Simulation summary

LiNbO<sub>3</sub> (R3c, rhombohedral) (LiNbO<sub>3</sub>-type, uniaxial compression along [0001], other stress components relaxed) was studied in r2SCAN, where its bond distance r_Nb–O (bond stretched most by the load, compressive strain 10%) equals 2.079 Å, its bond distance r_Nb–O (bond stretched most by the load, compressive strain 12%) equals 2.074 Å, its bond distance r_Nb–O (bond stretched most by the load, compressive strain 14%) equals 2.070 Å and its bond distance r_Nb–O (bond stretched most by the load, compressive strain 16%) equals 2.069 Å.